{"formula": "Pnma TiSi(210) on Cmc21 Si2N2O(110)", "xc": "r2SCAN+rVV10", "smallest cross-interface atomic separation [Å]": 1.98, "interface dipole potential step ΔV [eV]": -0.461}
{"formula": "P-6m2 WN(0001) on P21/m TiS3(001)", "xc": "r2SCAN+rVV10", "smallest cross-interface atomic separation [Å]": 2.30, "interface dipole potential step ΔV [eV]": 0.470}
{"formula": "Ccce AuSn4(001) on Fm-3m K2PdCl6(111)", "xc": "r2SCAN+rVV10", "smallest cross-interface atomic separation [Å]": 2.48, "interface dipole potential step ΔV [eV]": -1.74}
{"formula": "Au(110) deposited on InGa3N4(010) [wurtzite (11-20)]", "xc": "r2SCAN+rVV10", "smallest cross-interface atomic separation [Å]": 2.18, "interface dipole potential step ΔV [eV]": 0.475}
{"formula": "Cr(110) deposited on cubic ZrO2(110)", "xc": "r2SCAN+rVV10", "smallest cross-interface atomic separation [Å]": 2.00, "interface dipole potential step ΔV [eV]": 2.53}
{"formula": "YGe(001) deposited on CaSb2O6(10-12)", "xc": "r2SCAN+rVV10", "smallest cross-interface atomic separation [Å]": 2.07, "interface dipole potential step ΔV [eV]": -1.02}
{"formula": "P63/mmc C(0001) on Fm-3m SrCl2(111)", "xc": "r2SCAN+rVV10", "smallest cross-interface atomic separation [Å]": 3.64, "interface dipole potential step ΔV [eV]": 0.0263}
{"formula": "NdAlO3(01-12) deposited on Si(100), fit 3", "xc": "r2SCAN+rVV10", "smallest cross-interface atomic separation [Å]": 1.66}
{"formula": "NbAs(103) deposited on Mg2Si(111)", "xc": "r2SCAN+rVV10", "smallest cross-interface atomic separation [Å]": 2.47, "interface dipole potential step ΔV [eV]": 1.72}
{"formula": "TiAl3(101) deposited on NbFeSb(110), fit 2", "xc": "r2SCAN+rVV10", "smallest cross-interface atomic separation [Å]": 2.35, "interface dipole potential step ΔV [eV]": 0.449}
{"formula": "F-43m CdTe(110) on C2/c CaAl4O7(11-1)", "xc": "r2SCAN+rVV10", "smallest cross-interface atomic separation [Å]": 2.23}
{"formula": "I4/mcm Ta2Si(101) on R-3 CaSnO3(01-12)", "xc": "r2SCAN+rVV10", "smallest cross-interface atomic separation [Å]": 1.88, "interface dipole potential step ΔV [eV]": 1.21}
{"formula": "Tl2PtCl6(111) deposited on Si(111)", "xc": "r2SCAN+rVV10", "smallest cross-interface atomic separation [Å]": 2.10}
{"formula": "Fm-3m Ag(110) on P-1 HfZrO4(101) [baddeleyite (-101)]", "xc": "r2SCAN+rVV10", "smallest cross-interface atomic separation [Å]": 2.27, "interface dipole potential step ΔV [eV]": 0.405}
{"formula": "Nb6C5(110) deposited on Ag3PSe4(010)", "xc": "r2SCAN+rVV10", "smallest cross-interface atomic separation [Å]": 2.28, "interface dipole potential step ΔV [eV]": -1.29}
{"formula": "Au(111) deposited on Pd3P2S8(0001)", "xc": "r2SCAN+rVV10", "smallest cross-interface atomic separation [Å]": 2.48, "interface dipole potential step ΔV [eV]": 0.291}